Simulation summary

Y2Pt3Ge (P63/mmc)
functional: the learned potential PET-MAD (at r2SCAN's structures)
E$_f$ (MLIP): -1.109 eV atom⁻¹
ML-potential energy difference with respect to the mixture or the alternative candidate: 120 meV/atom
pressure predicted by a machine-learning interatomic potential for the DFT-relaxed cell: -0.1 GPa

Y4Ni4Si7 (Cmcm)
functional: the learned potential PET-OMATPES (at r2SCAN's structures)
E$_f$ (MLIP): -0.849 eV atom⁻¹
ML-potential energy difference with respect to the mixture or the alternative candidate: 35 meV/atom
pressure predicted by a machine-learning interatomic potential for the DFT-relaxed cell: -0.1 GPa

Ni2SiAs (P21/m)
functional: the learned potential PET-OMATPES (at r2SCAN's structures)
E$_f$ (MLIP): -0.330 eV atom⁻¹
ML-potential energy difference with respect to the mixture or the alternative candidate: 88 meV/atom
pressure predicted by a machine-learning interatomic potential for the DFT-relaxed cell: 0.1 GPa